| Crystal | Symmetry | System | Theory | Result |
|---|---|---|---|---|
| monoclinic CaAu2GeS2Se2 | C2, #5 | - | PBEsol | lowest optical phonon at the zone centre (negative if imaginary) 25.07 cm⁻¹ |
| orthorhombic WMoRu4Cu2 | Amm2, #38 | - | PBEsol | lowest optical phonon at the zone centre (negative if imaginary) 110.4 cm⁻¹; electron-phonon coupling constant λ 0.524; electrons' mean free path at 300 K 2.812 nm |
| TeO2 | Fdd2 | at 5 GPa | r²SCAN | lowest optical phonon at the zone centre (negative if imaginary) 156.0 cm⁻¹ |
| trigonal Ge3S2Se4 | P-3m1, #164 | - | r2SCAN+rVV10 | lowest optical phonon at the zone centre (negative if imaginary) 19.63 cm⁻¹ |
| B2PN | P-4m2 | - | PBEsol | lowest optical phonon at the zone centre (negative if imaginary) 401.7 cm⁻¹ |
| pyrite-type germanium dioxide | - | - | PBEsol | lowest optical phonon at the zone centre (negative if imaginary) 176.0 cm⁻¹ |
| orthorhombic RbCa2Cl5 | Immm, #71 | - | PET-MAD-S 1.6+D3(BJ) (machine-learned potential) | lowest optical phonon at the zone centre (negative if imaginary) 48.65 cm⁻¹ |
| trigonal Pb2CdS2Se | P-3m1, #164 | under 2 GPa pressure | PBEsol | lowest optical phonon at the zone centre (negative if imaginary) 54.24 cm⁻¹; mean lattice thermal conductivity at 300 K 1.354 W/(m K); lattice thermal conductivity across the c axis at 300 K 1.257 W/(m K); lattice thermal conductivity along the c axis at 300 K 1.549 W/(m K); mean lattice thermal conductivity at 300 K with a single isotope of each element 1.356 W/(m K) |